DFT results

Q: What does PET-OMat-S (machine-learned potential) give for a chromium dopant on a cobalt site in cubic Laves phase NbCo2 (1 of 16 replaced)?
A: The substitution energy is 0.17 eV.

Task: estimate the HSE06 result for Pd3Au13 (Amm2, orthorhombic).
Answer: density of states within about 0.4 eV of the Fermi level 0.223 states/eV per atom

Q: What does PBEsol give for VMo2CrO6 (R3, rhombohedral)?
A: The lattice constant a is 4.612 Å and the lattice constant c is 15.67 Å.

Task: estimate the PBEsol result for NbW3 (Fm-3m, cubic).
Answer: lowest optical phonon at the zone centre (negative if imaginary) 171.9 cm⁻¹

Task: estimate the vdW-DF result for a vanadium dopant on a mercury site (site 2 of 4) in ordered HgS0.125Te0.875 (Fmm2, orthorhombic) (1 of 16 replaced) (remark: doubtful: the moment doesn't fit the electron count, so bands are partly filled on this k-mesh).
Answer: net spin moment of the cell 2.833 μB and largest spin moment on one atom 2.756 μB

Task: estimate the HSE06 result for a (001)-oriented pseudo-scheelite CsO4I surface (d_slab = 7.2 Å).
Answer: calculated smallest direct gap 4.972 eV

Q: What does PET-OMAD-S+D3(BJ) (machine-learned potential) give for SrCaPI (R3m, rhombohedral)?
A: The formation energy is -1.62 eV per atom.

Q: What does HSE06 give for a (001)-oriented low-temperature orthorhombic sodium cyanide surface (Pmmn, orthorhombic) (d_slab = 19.4 Å)?
A: The surface energy is 0.44 J/m².

Task: estimate the rMS-RPBEl result for NiAg8 (I4/mmm, tetragonal).
Answer: density of states within about 0.4 eV of the Fermi level 0.442 states/eV per atom

Task: estimate the BEEF-vdW result for a neutral nickel vacancy defect in VNi2Ga (P6_3/mmc, hexagonal) (32 atoms per supercell).
Answer: density of states within about 0.4 eV of the Fermi level 0.811 states/eV per atom, spin polarisation near the Fermi level 5.19 %, net spin moment of the cell 1.364 μB and largest spin moment on one atom 1.240 μB

Q: What does r2SCAN give for a neutral Cu-on-Cd antisite in YbCu4Cd (F-43m) (24-atom cell) (remark: doubtful)?
A: The density of states within about 0.4 eV of the Fermi level is 1.880 states/eV per atom.

Task: estimate the PET-OMat-S (machine-learned potential) result for a neutral scandium vacancy defect (16-fold site) in ScFe3 (R-3m, rhombohedral) (Fe-rich limit, 36-atom supercell).
Answer: formation energy 2.99 eV

Task: estimate the SevenNet-l3i5+D3(BJ) (machine-learned potential) result for RbLiSnBr6 (P312).
Answer: elastic constant C44 6.03 GPa, highest zone-centre vibration of the computed cell 256.6 cm⁻¹, Poisson's ratio (Hill average) 0.373, longitudinal speed of sound in a polycrystal 2.179 km/s, transverse speed of sound in a polycrystal 0.981 km/s and elastic Debye temperature 102.1 K

Task: estimate the PBEsol result for YSc2InN4 (Pmmm, orthorhombic).
Answer: calculated widest gap near the Fermi level 0.607 eV and calculated gap between filled and empty levels 0.607 eV

Q: What does MEAM (force field) give for MnNi5 (P-62m)?
A: The bulk modulus is 184 GPa.

Q: What does HISS give for a gallium dopant on an indium site in La4InTe3 (I4/mmm, tetragonal) (1 of 4 replaced)?
A: The density of states within about 0.4 eV of the Fermi level is 0.314 states/eV per atom.